Ta on the Zr site paired with Mg on the Zr site in monoclinic zirconium dioxide (charge 0, spin 1/2, about C1 symmetry, nucleus: Zr with 7 O at 2.03 to 2.27 Å, 2.2 Å from the atom with the most spin) was studied in HSE06 (remark: this charge is never the stable one), where its CQ(⁹¹Zr) equals 17.3 MHz, its quadrupole asymmetry parameter equals 0.67, its spin density integrated over the atom's Voronoi cell equals -0.012 electrons, its s-orbital spin population in the atom's PAW sphere equals -0.003 electrons, its p-projected spin magnetization within the atom's PAW sphere equals -0.001 electrons and its d-projected spin magnetization within the atom's PAW sphere equals -0.009 electrons.